Task: estimate the HSE06 result for the (11-20) surface of Zr3N2 (R3m) (9.6 Å film) (remark: doubtful: it includes the strain energy of another functional's geometry).
Answer: surface energy 2.19 J/m²

Q: What does r²SCAN+rVV10 give for a neutral Ru vacancy in Y3Ru2Ni (P4/mmm) (24-atom cell)?
A: The density of states within about 0.4 eV of the Fermi level is 0.472 states/eV per atom.